Calculated properties

r2SCANh run on cubic MgAl26As26Te [F-43m] finished: density = 3.73 g/cm3, decomposition energy ΔE_d (compound minus competing phases) = 27 meV per atom
r2SCAN+rVV10 run on Ga2GeSe2 [P3m1] finished: density = 5.06 g/cm3, decomposition energy ΔE_d (compound minus competing phases) = 9 meV per atom, cohesive energy E_c = 3.64 eV/atom
r²SCAN run on tetragonal NiCu2Be2 [P4/mmm] finished: density = 7.05 g/cm3, decomposition energy ΔE_d (compound minus competing phases) = 9 meV per atom, cohesive energy E_c = 4.23 eV/atom, density of states at the Fermi level = 0.34 per eV per atom
r²SCAN run on Cs11Sb3O13 [P1] finished: density = 4.47 g/cm3, decomposition energy ΔE_d (compound minus competing phases) = 38 meV per atom, cohesive energy E_c = 3.54 eV/atom
r²SCAN run on orthorhombic Zr5W3Re4Si6 [Amm2] finished: density = 11.17 g/cm3, decomposition energy ΔE_d (compound minus competing phases) = 43 meV per atom, cohesive energy E_c = 6.80 eV/atom, density of states at the Fermi level = 0.25 per eV per atom
r2SCAN+rVV10 run on orthorhombic Mg5Zn2AlSbTe7 [Pmm2] finished: density = 4.27 g/cm3, decomposition energy ΔE_d (compound minus competing phases) = 18 meV per atom, cohesive energy E_c = 3.07 eV/atom
r²SCAN run on monoclinic HgBe7Te8 [C2] finished: density = 5.56 g/cm3, decomposition energy ΔE_d (compound minus competing phases) = 21 meV per atom, cohesive energy E_c = 3.24 eV/atom
SCAN run on Cr2RhO6 [Cmmm] finished: density = 5.74 g/cm3, density of states at the Fermi level = 0.21 per eV per atom
r2SCAN+U run on Mn2CrTaO6 [R32] finished: density = 6.53 g/cm3
r²SCAN run on orthorhombic Rh3In6Te [Fmm2] finished: density = 8.94 g/cm3, decomposition energy ΔE_d (compound minus competing phases) = 29 meV per atom, cohesive energy E_c = 3.74 eV/atom, density of states at the Fermi level = 0.28 per eV per atom
r²SCAN run on orthorhombic aluminum vanadate [Cmcm] finished: density = 3.65 g/cm3, decomposition energy ΔE_d (compound minus competing phases) = 21 meV per atom, cohesive energy E_c = 6.11 eV/atom
r²SCAN run on trigonal LiTa2N3 [P3_112] finished: density = 11.48 g/cm3, decomposition energy ΔE_d (compound minus competing phases) = 38 meV per atom, cohesive energy E_c = 6.62 eV/atom, density of states at the Fermi level = 0.19 per eV per atom
r2SCAN+rVV10 run on tetragonal ScRu2Si2 [I4/mmm] finished: density = 6.47 g/cm3, decomposition energy ΔE_d (compound minus competing phases) = 43 meV per atom, cohesive energy E_c = 6.29 eV/atom, density of states at the Fermi level = 0.48 per eV per atom
r2SCAN+D4 run on rhombohedral Hf3C2Te2 [R-3m] finished: density = 10.33 g/cm3, decomposition energy ΔE_d (compound minus competing phases) = 106 meV per atom, density of states at the Fermi level = 0.42 per eV per atom
GGA-PBEsol run on tetragonal Ir4BeB2P [I4/mcm] finished: density = 15.38 g/cm3, decomposition energy ΔE_d (compound minus competing phases) = 230 meV per atom, density of states at the Fermi level = 0.35 per eV per atom
r2SCAN+rVV10 run on trigonal PdHf2Te4 [P-3m1] finished: density = 8.72 g/cm3, decomposition energy ΔE_d (compound minus competing phases) = 105 meV per atom, cohesive energy E_c = 4.77 eV/atom, density of states at the Fermi level = 0.23 per eV per atom